Simulation summary

crystal	system	theory	remark	result
SiO₂(101) (α-cristobalite, 4.9 single silanols/nm²)	band of the Si-O stretch of O bonded to Mo and Si (one mode per cell) at the reacting site after the step O-MoOCl3* + H2O → O-MoOCl2(OH)* + HCl (earlier: MoOCl4 binds at O-H and loses Cl as HCl), simulation cell of 1.6 nm²	rev-vdW-DF2	the product may have lower forms	average bond length for the stretching mode 1.640 Å
amorphous InGaZnO4 with 6.9 OH per nm²	band of the Ga-O stretch of O bonded to Ga and Si (one mode per cell) at the reacting site before the step O-H* + O-SiH2(NHtBu)* → (O)2SiH2* + tBuNH2 (earlier: SiH2(NHtBu)2 binds at O-H and loses NHtBu as tBuNH2), 1.2 nm² cell	r2SCAN+rVV10	one small patch, and a learned potential made the glass	average bond length for the stretching mode 1.795 Å; Cartesian interatomic force constant along the bond 17.7 eV/Å²; relative contribution of the named vibration to the band 60 %
clean (1̄11) facet of m-HfO₂	band of the antisymmetric Mo-F stretch of F bonded to Hf and Mo (one mode per cell) at the reacting site after the step MoF6 → MoF5* + F*, simulation cell of 1.3 nm²	rev-vdW-DF2	other bonds also changed, which the equation doesn't show; the product may have lower forms	average bond length for the stretching mode 2.086 Å
pristine β-Si₃N₄(0001)	band of the N-C stretch of CH3 bonded to N (mixed with the C-C stretch of CH3 bonded to C; the lower in wavenumber of 2 such; one mode per cell) at the reacting site after the step Hf(NEtMe)4 → Hf(NEtMe)3* + NEtMe*, simulation cell of 1.5 nm²	rev-vdW-DF2	the product may have lower forms	average bond length for the stretching mode 1.500 Å
clean Cu(100)	band of the Mo-Cl stretch of Cl bonded to Mo (one mode per cell) at the reacting site after the step MoO2Cl2 → MoO2Cl* + Cl*, simulation cell of 1.0 nm²	rev-vdW-DF2	the product may have lower forms	average bond length for the stretching mode 2.263 Å
hydroxylated α-Al₂O₃(0001) (15.3 bridging OH/nm²)	band of the Al-O stretch of OH bonded to two Al (one mode per cell) at the reacting site before the step O-HfCl3* + H2O → O-HfCl2(OH)* + HCl (earlier: HfCl4 binds at O-H and loses Cl as HCl), simulation cell of 1.4 nm²	r2SCAN+rVV10	-	average bond length for the stretching mode 1.801 Å; Cartesian interatomic force constant along the bond 11.8 eV/Å²
clean Al(111)	band of the Al-F stretch of F bonded to two Al (one mode per cell) at the reacting site after the step MoF6 → MoF5* + F*, simulation cell of 1.1 nm²	rev-vdW-DF2	the product may have lower forms	average bond length for the stretching mode 1.849 Å
bare Mo(110)	band of the C-C stretch of CH3 bonded to C (mixed with the rock of CH2 bonded to C and Ru; the higher in wavenumber of 2 such; one mode per cell) at the reacting site after the step Ru(dmbd)(CO)3 → Ru(dmbd)(CO)2* + CO* (dmbd = 2,3-dimethylbutadiene), 1.1 nm² cell	r2SCAN+rVV10	the product may have lower forms	average bond length for the stretching mode 1.498 Å; Cartesian interatomic force constant along the bond 20.4 eV/Å²; relative contribution of the named vibration to the band 42 %
clean Ir(111)	band of the antisymmetric C-H stretch of CH3 bonded to Ir (2 modes per cell) at the reacting site after the step SiMe3* → SiMe2* + Me* (earlier: SiMe3(NMe2) dissociates at its bond to NMe2), simulation cell of 1.0 nm²	rev-vdW-DF2	the product may have lower forms	average bond length for the stretching mode 1.101 Å
clean Ru(0001)	band of the antisymmetric C-H stretch of CH3 bonded to C (6 modes per cell) at the reacting site after the step SiH3(NiPr2) → SiH3* + NiPr2*, simulation cell of 1.0 nm²	r2SCAN+rVV10	the product may have lower forms	average bond length for the stretching mode 1.092 Å; Cartesian interatomic force constant along the bond 30.0 eV/Å²
otherwise H-saturated Si(111) surface	band of the symmetric Si-H stretch of SiH2 bonded to Cl and Si (one mode per cell) at the reacting site after the step SiH2Cl2(g) → SiH2Cl* + Cl* (at two neighbouring top atoms (bare Si and bare Si)), simulation cell of 1.2 nm²	PBEsol	the product may have lower forms	average bond length for the stretching mode 1.499 Å
fluorinated wurtzite ZnO(10-10), with 11.9 F per nm²	band of the antisymmetric Zn-F stretch of F bonded to two Zn (mixed with the antisymmetric Zn-O stretch of O bonded to four Zn; antisymmetric Zn-F stretch of F bonded to three Zn; 9 modes per cell), simulation cell of 1.3 nm²	PBEsol	-	average bond length for the stretching mode 1.936 Å
hydroxylated tetragonal SrTiO3(001), SrO-ended, with 3.3 OH that bridge two Sr and 3.3 lattice OH per nm²	band of the Ti-O stretch of OH bonded to two Sr and Ti (mixed with the symmetric Sr-O stretch of OH bonded to two Sr and Ti; skeletal bend at OH bonded to two Sr and Ti; 3 modes per cell), simulation cell of 1.2 nm²	r2SCAN+rVV10	the real surface's full reconstruction is left out	average bond length for the stretching mode 2.088 Å; Cartesian interatomic force constant along the bond 1.5 eV/Å²
bare Rh(111)	band of the symmetric C-H stretch of CH3 bonded to O (one mode per cell) at the reacting site before the step OMe* → O* + CH3* (earlier: OMe is adsorbed alone), 1.0 nm² cell	PBEsol	-	average bond length for the stretching mode 1.103 Å